We ran HSE06 on orthorhombic Zr3Ru3Ir3AlIn2 (Imm2) and found that its energy of formation is -0.9 eV per atom.